Computed values

| formula | space group | system | functional | result |
|---|---|---|---|---|
| tin zinc sulfide SnZn3S4 | P-43m, #215 | - | HISS+SOC | average electron effective mass 0.63 m_0 |
| Pr2O2S | P-3m1, #164 | - | LDA+U | density of states within about 0.2 eV of the Fermi energy 1.675 states/eV per atom; near-EF spin polarization 100 %; maximum site-projected spin moment 1.916 μ_B |
| intermetallic RhPt2Al3 (110) surface | P4/mmm, #123 | film thickness 10.3 Å | GGA-PBEsol | calculated E_gap 0.00 eV |
| strontium zinc antimonide SrZnSb2 | I4/mmm, #139 | (100) surface, film thickness 8.7 Å | PET-OMat-S (machine-learned potential) | surface energy per unit area 0.39 J/m^2 |